Simulation summary

At the r²SCAN level, an In atom (neighbours O at 2.09, 2.12, 2.13, 2.16 and 2.34 Å; nearest metal Ga at 3.06 Å; 4.86 Å from the defect) at an O vacancy holding one H (charge 0; as H on metal; the missing O was bonded to 1 In, 1 Ga and 1 Zn; nearest metals Zn at 1.7 Å, Ga at 2.0 Å, In at 2.6 Å, Ga at 3.1 Å and Ga at 3.3 Å) in amorphous In-Ga-Zn oxide (In:Ga:Zn = 1:2:1) (remark: a learned potential made the glass; it may ionize in a larger cell; this form is never the stable one in HSE06) shows a s-projected atomic spin population (PAW sphere) of 0.009 electrons, a p-orbital spin population in the atom's PAW sphere of 0.001 electrons and a d-orbital spin population in the atom's PAW sphere of 0.000 electrons.
At the r²SCAN level, a Zn atom (neighbours O at 1.95, 1.96 and 1.97 Å; nearest metal Ga at 2.68 Å; 4.86 Å from the defect) at an O vacancy holding one H (charge 0; as H on metal; the missing O was bonded to 1 Ga and 2 Zn; nearest metals Zn at 1.8 Å, Zn at 2.1 Å, Zn at 2.7 Å, Ga at 2.7 Å and Zn at 2.8 Å) in amorphous Ga-Zn mixed oxide with a molar Ga-to-Zn ratio of 1:5 (remark: a learned potential made the glass; this form is never the stable one in HSE06) shows a s-projected atomic spin population (PAW sphere) of 0.057 electrons, a p-orbital spin population in the atom's PAW sphere of 0.052 electrons and a d-orbital spin population in the atom's PAW sphere of 0.006 electrons.
At the HSE06 on r2SCAN geometries level, an H atom (neighbours Ga at 1.68 Å (which has 4 O), In at 2.02 Å (5 O); nearest O at 2.60 and 2.85 Å) at an O vacancy holding one H (charge 0; as H on metal; the missing O was bonded to 1 In, 1 Ga and 1 Zn; nearest metals In at 1.9 Å, Ga at 1.9 Å, Zn at 2.3 Å, Ga at 3.5 Å and Ga at 3.7 Å) in amorphous In-Ga-Zn-O (In:Ga:Zn = 1:4:1) (remark: a learned potential made the glass; it may ionize in a larger cell; this form is never the stable one in HSE06) shows a s-projected atomic spin population (PAW sphere) of 0.012 electrons.
According to HSE06 on r2SCAN geometries, an In atom (neighbours O at 2.05, 2.08, 2.09 and 2.13 Å; H at 2.33 Å; nearest metal Ga at 3.08 Å; 2.27 Å from the defect) at an O vacancy holding one H (charge 0; as H on metal; the missing O was bonded to 2 In and 1 Ga; nearest metals Ga at 1.8 Å, In at 2.3 Å, Zn at 2.9 Å, In at 3.0 Å and Ga at 3.1 Å) in low-density a-InGaZnO4 model with ρ = 4.75 g·cm⁻³ (remark: a learned potential made the glass; this form is never the stable one in HSE06) has a s-projected atomic spin population (PAW sphere) of 0.003 electrons, a p-orbital spin population in the atom's PAW sphere of 0.001 electrons and a d-orbital spin population in the atom's PAW sphere of 0.000 electrons.
At the r²SCAN level, an H atom (neighbours Ga at 1.57 Å (which has 4 O); nearest O at 2.45 and 2.49 Å) at an O vacancy with one H 2.9 Å away (charge 0; as H on metal; the missing O was bonded to 3 Ga; the metals nearest to the vacant site are Ga at 1.7 Å, Ga at 1.8 Å, Ga at 2.2 Å, Ga at 3.4 Å and Ga at 3.4 Å) in amorphous Ga-Zn mixed oxide with a molar Ga-to-Zn ratio of 5:1 (remark: a learned potential made the glass; this form is never the stable one in HSE06) shows a s-projected atomic spin population (PAW sphere) of 0.004 electrons.
At the LAK on r2SCAN geometries level, a Ga atom (neighbours O at 1.82, 1.86 and 1.87 Å; nearest metal Zn at 2.97 Å; 1.9 Å from the defect) with the most spin in its sphere at an O vacancy holding one H (charge 0; as H on metal; the missing O was bonded to 1 In, 2 Ga and 1 Zn; nearest metals Ga at 1.9 Å, Zn at 2.1 Å, Ga at 2.5 Å, In at 2.7 Å and Ga at 3.3 Å) in amorphous In-Ga-Zn-O (In:Ga:Zn = 2:3:1) (remark: a learned potential made the glass; it may ionize in a larger cell; this form is never the stable one in HSE06) shows a s-projected atomic spin population (PAW sphere) of 0.079 electrons, a p-orbital spin population in the atom's PAW sphere of 0.066 electrons and a d-orbital spin population in the atom's PAW sphere of 0.013 electrons.
According to HSE06 on r2SCAN geometries, a Ga atom (neighbours O at 1.83, 1.84 and 1.86 Å; nearest metal Ga at 3.11 Å; 2.56 Å from the defect) with the most spin in its sphere at an O vacancy holding one H (charge 0; as H on metal; the missing O was bonded to 3 Ga; nearest metals Ga at 1.6 Å, Ga at 2.2 Å, Ga at 2.6 Å, Ga at 2.8 Å and Ga at 3.1 Å) in amorphous In-Ga mixed oxide with a molar In-to-Ga ratio of 1:2 (remark: a learned potential made the glass; this form is never the stable one in HSE06) has a s-projected atomic spin population (PAW sphere) of 0.072 electrons, a p-orbital spin population in the atom's PAW sphere of 0.085 electrons and a d-orbital spin population in the atom's PAW sphere of 0.011 electrons.
At the LAK on r2SCAN geometries level, an O atom (neighbours In at 2.07 Å (which has 5 O), In at 2.15 Å (6 O), In at 2.33 Å (7 O), In at 2.38 Å (7 O); 3.71 Å from the defect) at an O vacancy holding one H (charge 0; as H on metal; the missing O was bonded to 2 In and 2 Ga; nearest metals In at 1.8 Å, Ga at 2.1 Å, In at 2.5 Å, Ga at 2.9 Å and In at 3.0 Å) in amorphous In-Ga mixed oxide with a molar In-to-Ga ratio of 2:1 (remark: a learned potential made the glass; it may ionize in a larger cell; this form is never the stable one in HSE06) shows a s-projected atomic spin population (PAW sphere) of 0.003 electrons and a p-orbital spin population in the atom's PAW sphere of 0.047 electrons.
At the HSE06 on r2SCAN geometries level, an In atom (neighbours O at 2.03, 2.07, 2.12, 2.15 and 2.16 Å; nearest metal In at 3.14 Å; 4.92 Å from the defect) at an O vacancy with one H 3.2 Å away (charge 0; as H on metal; the missing O was bonded to 2 Ga and 1 Zn; the metals nearest to the vacant site are Ga at 1.8 Å, In at 1.9 Å, Zn at 1.9 Å, Ga at 3.2 Å and Ga at 3.3 Å) in amorphous In-Ga-Zn-O (In:Ga:Zn = 2:1:1) (remark: a learned potential made the glass; this form is never the stable one in HSE06) shows a s-projected atomic spin population (PAW sphere) of 0.003 electrons, a p-orbital spin population in the atom's PAW sphere of 0.001 electrons and a d-orbital spin population in the atom's PAW sphere of 0.001 electrons.
According to HSE06 on r2SCAN geometries, an O atom (neighbours Ga at 1.92 Å (which has 5 O), Zn at 1.96 Å (4 O), In at 2.09 Å (4 O); 2.94 Å from the defect) at an O vacancy with one H 3.5 Å away (charge 0; as H on metal; the missing O was bonded to 3 In; the metals nearest to the vacant site are In at 2.0 Å, In at 2.3 Å, In at 2.5 Å, In at 2.8 Å and Zn at 3.4 Å) in amorphous In-Ga-Zn-O (In:Ga:Zn = 5:1:6) (remark: a learned potential made the glass; it may ionize in a larger cell; this form is never the stable one in HSE06) has a s-projected atomic spin population (PAW sphere) of 0.004 electrons and a p-orbital spin population in the atom's PAW sphere of 0.043 electrons.
According to LAK on r2SCAN geometries, a Ga atom (neighbours O at 1.90, 1.90, 1.91, 1.99 and 2.09 Å; nearest metal Ga at 2.92 Å; 4.23 Å from the defect) at an O vacancy holding one H (charge 0; as H on metal; the missing O was bonded to 4 Ga; nearest metals Ga at 1.9 Å, Ga at 2.1 Å, Ga at 2.5 Å, Ga at 2.5 Å and Ga at 2.6 Å) in amorphous In-Ga oxide (In:Ga = 1:5) (remark: a learned potential made the glass; it may ionize in a larger cell; this form is never the stable one in HSE06) has a s-projected atomic spin population (PAW sphere) of 0.010 electrons, a p-orbital spin population in the atom's PAW sphere of 0.006 electrons and a d-orbital spin population in the atom's PAW sphere of 0.001 electrons.